First-principles data

Ba2CaBiO6 (space group No. 148), (11-20) face, d_slab = 9.2 Å / MACE-MPA-0 (machine-learned potential) / γ_surf: 0.71 J/m^2
CuAsO4 (space group No. 109), (1 1 0) face, d_slab = 4.5 Å / optB88-vdW / γ_surf: 0.63 J/m^2
Nb2GaC MAX phase (space group P63/mmc), (11-20) surface, 4.7 Å film / r²SCAN / γ_surf: 2.44 J/m^2
RbLiPdF6 (space group No. 149), (11-20) face, d_slab = 7.9 Å / HSE / γ_surf: 0.86 J/m^2
Al6AsSb5 (space group No. 5), (1 0 0) face, d_slab = 6.4 Å / LDA (remark: doubtful: it includes the strain energy of another functional's geometry) / γ_surf: 0.75 J/m^2
MgTiN2 (space group No. 166), (11-20) face, d_slab = 13.5 Å / HSE / γ_surf: 2.53 J/m^2
Hf4BiAsP2 (space group No. 187), (11-20) face, d_slab = 5.6 Å / GGA-PBEsol / γ_surf: 1.75 J/m^2
La2IrAg (space group No. 166), (11-20) face, d_slab = 8.4 Å / r²SCAN+SOC / γ_surf: 0.94 J/m^2
CePdAl3 (space group I4mm), (100) surface, 4.3 Å film / HSE (remark: doubtful: it includes the strain energy of another functional's geometry) / γ_surf: 1.48 J/m^2
CdGa2GeO6 (space group C2/c), (001) surface, 5.2 Å film / vdW-DF2 (remark: doubtful: it includes the strain energy of another functional's geometry) / γ_surf: 0.71 J/m^2
Al5PAsSb3 (space group No. 44), (0 1 0) face, d_slab = 4.2 Å / r²SCAN / γ_surf: 0.58 J/m^2
Heusler TaCo2Al, (1 1 0) face, d_slab = 8.3 Å / HSE (remark: doubtful: it includes the strain energy of another functional's geometry) / γ_surf: 2.77 J/m^2
Zr6PtPd (space group No. 139), (1 0 0) face, d_slab = 11.7 Å / MACE-MPA-0 (machine-learned potential) / γ_surf: 1.45 J/m^2
Ga2Al3P4As (space group No. 44), (0 1 0) face, d_slab = 3.9 Å / rSCAN (remark: doubtful: it includes the strain energy of another functional's geometry) / γ_surf: 0.74 J/m^2
Be2HgZnSe4 (space group Cm), (010) surface, 9.7 Å film / PBEsol+D3(BJ) (remark: doubtful: it includes the strain energy of another functional's geometry) / γ_surf: 0.54 J/m^2
BaPt4Si4 (space group I4/m), (001) surface, 4.6 Å film / r²SCAN / γ_surf: 1.07 J/m^2